DFT results

## otherwise bare Si0.5Ge0.5(001)-2×1 surface, biaxially strained by −2.0% to match the in-plane lattice of Si, reaction SiHCl2* → SiHCl* + Cl* (decomposition of an adsorbed fragment; the group's Cl moves to a surface Si atom that is three or more bonds from its site, and its Si atom bonds to a surface Si atom that is two bonds from its site) at the two atoms of one dimer (Si-SiHCl2 and Si-H), cell cross-section 2.36 nm² parallel to the surface
r2SCAN+rVV10 results
remark: a state with two lone dangling bonds may have a lower, spin-polarized form; one random arrangement of the alloy
length of the new Cl-Si bond in the product: 2.08 Å
length of the new Si-Si bond in the product: 2.38 Å